First-principles data

- cubic AlNb<sub>4</sub>Te<sub>4</sub>Se<sub>4</sub> [F-43m], (111) slab, Al-terminated, with Se beneath: r2SCAN+rVV10 vacuum work function 5.32 eV
- monoclinic tantalum trisulfide [C2/m], (20-1) slab, terminated by 2 S, with Ta, S, S, S and S beneath: r2SCAN+rVV10 vacuum work function 4.37 eV
- tetragonal Ca<sub>6</sub>MgAl [I4/mmm], (001) slab, terminated by 2 Ca, with 2 Ca and MgAl beneath: r2SCAN vacuum work function 2.83 eV
- BaFe2Al9 [P6/mmm], (10-10) surface, ending in BaAl over 2 Al: r2SCAN vacuum work function 3.35 eV
- Y6Pt13Ga4 [Im-3m], (211) surface, ending in 2 Pt over Pt: r2SCAN vacuum work function 3.84 eV
- hexagonal Zr<sub>5</sub>Pb<sub>3</sub>Sb [P6<sub>3</sub>/mcm], (10-10) slab, Pb-terminated, with Zr beneath: r2SCAN vacuum work function 4.33 eV
- hexagonal Y<sub>3</sub>PdPt<sub>2</sub>In<sub>3</sub> [P-62m], (10-10) slab, YPdIn-terminated, with In beneath: r2SCAN vacuum work function 3.77 eV
- tetragonal Mg<sub>7</sub>In [I4/mmm], (001) slab, terminated by 2 Mg, with 2 Mg and 2 Mg beneath: r2SCAN vacuum work function 3.76 eV
- YNb6Sn6 [P6/mmm], (0001) surface, ending in half a plane of Sn over Sn: r2SCAN vacuum work function 4.99 eV
- tetragonal ScFe<sub>4</sub>Al<sub>8</sub> [I4/mmm], (101) slab, Al-terminated, with ScFe<sub>2</sub>Al<sub>2</sub> beneath: r2SCAN vacuum work function 4.24 eV
- cubic Ti<sub>2</sub>Co [Fd-3m], (111) slab, Co-terminated, with 3 Ti beneath: r2SCAN vacuum work function 3.97 eV
- Ca2SnGe2 [P4/mbm], (110) surface, ending in Ca over 2 Sn: r2SCAN vacuum work function 2.73 eV